Simulation summary

Nb3Cr2In (P-1) / DFT (r2SCAN) / volumetric mass density: 8.02 g/cm^3 / decomposition energy ΔEd (compound minus competing phases): 121 meV per atom / cohesive energy: 4.71 eV atom⁻¹ / total density of states (TDOS) at EF: 0.62 per eV per atom